Computed values

Formula  Space group  System  Functional  Remark  Result  measured
ReVS₃Te  P3m1, #156  -  optB88-vdW  -  net moment 0.1 μB per atom  -
Y₄Cu₂LiAgC₂  I4/mmm, #139  -  rSCAN  -  calculated band gap 0.0 eV  -
BaAl₂Se₂Te₂  Cccm, #66  [100] axis strained uniaxially by +2%  DFT (PBEsol)  -  lowest optical phonon at the zone centre (negative if imaginary) 28.48 cm⁻¹; mean electronic relative permittivity 6.337; long-wavelength refractive index (mean over directions) 2.517  -
Y₃ZnIn₂Al₃ intermetallic  P6̄2m, #189  -  DFT (PBEsol)  -  lowest optical phonon at the zone centre (negative if imaginary) 85.04 cm⁻¹; resistivity from phonons at 300 K (in the basal plane) 29.27 μΩ cm; resistivity from phonons at 300 K (along c) 43.75 μΩ cm; electron-phonon coupling constant λ 0.350; electrons' mean free path at 300 K 6.467 nm  -
Al3AsSb2  P3m1  at 2 GPa  DD-PBE0  -  calculated band gap 0.9 eV  -
TiNbGe  Pmmn  -  hybrid DFT (HSE06)  -  calculated band gap 0.0 eV  -
TaHfInC (tantalum hafnium indium carbide)  P3̄m1, #164  -  DFT-LDA  -  density of states within about 0.2 eV of the Fermi level 0.259 states/eV per atom  -
ReMoS3Te  P3m1  -  r2SCAN+D3(BJ)  -  volume 19 Å³ per atom  -
Ta₃Sn₂PbSe₆ (tantalum tin lead selenide)  P6̄2m, #189  -  DFT (PBEsol)  -  volume 23 Å³ per atom  -
wurtzite MgTe  -  -  r2SCAN+D3(BJ)-ATM  -  static permittivity 7  static permittivity = 6.1 (β, wurtzite)
K₂PCl₅  I4mm, #107  -  DFT (PBEsol)  without LO-TO splitting  top optical phonon 480 cm⁻¹  -
BaZnH₂O₂At₂  Cm, #8  -  PET-MAD-S 1.6+D3(BJ) (machine-learned potential)  -  lowest optical phonon at the zone centre (negative if imaginary) -64.53 cm⁻¹  -
SnGeSTe  Cm, #8  -  BLYP  doubtful: it includes the strain energy of another functional's geometry  energy of formation -0.1 eV per atom  -
InAl₃Sb₄ (indium aluminum antimonide)  I4̄2m, #121  -  PET-OMAD-S+D3(BJ) (machine-learned potential)  -  energy of formation 0.0 eV per atom  -
Ac₄Se₃SBr₄  I4̄2m, #121  -  DFT (r2SCAN)  -  energy of formation -2.4 eV per atom  -
Ag₄Zn₂InGa intermetallic  Cmmm, #65  [001] axis strained uniaxially by -0.75%  PET-MAD-S 1.6 (machine-learned potential)  -  lowest optical phonon at the zone centre (negative if imaginary) 39.77 cm⁻¹  -